Calculations on Ba4Te10Zr3 [#139] with r²SCAN yield an E_f of -1.43 eV/atom. Measurements on CaH2 (Pnma) find a formation enthalpy of -189 kJ/mol (298.15 K). With SevenNet-l3i5 (machine-learned potential), we obtain for CaH2 (calcium hydride) [#225] an E_f of -0.57 eV/atom. With SevenNet-l3i5 (machine-learned potential), we obtain for Ni4PtSi6W [#99] an E_f of -0.39 eV/atom. Calculations on CdLi2Se3SiTe [#8] with r²SCAN yield an E_f of -0.88 eV/atom. With HSE06, we obtain for Zr3Bi2Sn [Cmcm] an E_f of -0.47 eV/atom. With r²SCAN, we obtain for Pb3Hg2S5 [I4/mmm] an E_f of -0.43 eV/atom. Calculations on B6Ta5 [#65] with BLYP (remark: doubtful: it includes the strain energy of another functional's geometry) yield an E_f of -0.60 eV/atom. With PET-MAD-S 1.6 (machine-learned potential), we obtain for IrSb [#186] an E_f of 0.22 eV/atom.